Computed values

ScAl3O6 in R3; GGA-PBE; electron effective mass m* 0.80 m0
In4NP2As in R3m; GFN1-xTB (tight binding) (remark: without LO-TO splitting); top zone-centre optical mode 403 cm^-1
TiTa3Co8 in P3m1, +0.75% uniaxial strain along [0001]; EAM (force field); energy difference ΔE with respect to the unstrained lattice 0.452 meV per atom; uniaxial tensile stress (negative in compression) 1.502 GPa
tetragonal platinum(II) sulfide, [110], [001] shear strain component = +5.4%; HSE06@PBE; calculated minimum direct energy gap 1.561 eV; vs experiment: unstrained PtS (P42/mmc): optical gap 0.8 eV (300 K, direct)
Ni2MnGa in I4/mmm, -3% uniaxial strain along [100]; GGA-PBEsol; net spin moment 1.0 μ_B/atom; vs experiment: unstrained Ni2MnGa (Fm-3m): saturation moment per atom 1.05 μB
Sr2ZrRuO6 in Amm2, at a pressure of 2 GPa; GGA-PBEsol (remark: doubtful); DOS within ~0.2 eV of EF 0.411 states/eV per atom; largest atomic spin magnetic moment 0.539 Bohr magnetons
Ni4PtGe3 in Pm; DFT-LDA; density ρ 10.76 g/cc; average nearest-neighbour interatomic distance 2.338 angstrom; a-axis lattice constant 4.856 angstrom; lattice parameter b 3.856 angstrom; lattice parameter c 5.423 angstrom; lattice parameter β (conventional cell) 100.0 °
ordered Hf0.5Zr0.5PI0.5Cl0.5, two-dimensional structure; HSE03; calculated minimum direct energy gap 1.674 eV